First-principles data

interstitial H in amorphous In-Si oxide (In:Si = 14:1), charge +1, as a hydroxyl whose O is bonded to In at 2.17 Å, In at 2.17 Å, In at 2.19 Å, with the next O 1.53 Å from H by r2SCAN (remark: a learned potential made the glass; this method's wavenumbers just missed their lab check) -> O-H stretching frequency in the harmonic approximation 2802 1/cm, O–H bond distance 1.012 Å, Bader net charge on hydrogen 0.65 e
hydrogen interstitial (H_i) in amorphous In-Nb oxide with In:Nb = 5:1, charge -1, as a hydroxyl whose O is bonded to In at 2.22 Å, In at 2.27 Å, In at 2.32 Å, with the next O 1.64 Å from H by r2SCAN (remark: a learned potential made the glass; this method's wavenumbers just missed their lab check) -> O-H stretching frequency in the harmonic approximation 3101 1/cm, O–H bond distance 0.992 Å, Bader net charge on hydrogen 0.59 e